DFT results

Compound  Space group  Functional  Result
Bi<sub>2</sub>YS<sub>4</sub>Br  C2/m  r2SCAN+rVV10  formation energy -1.1 eV per atom
NbMg<sub>2</sub>BO<sub>6</sub>  Pnma  DFT-HSE06  calculated least direct gap 5.46 eV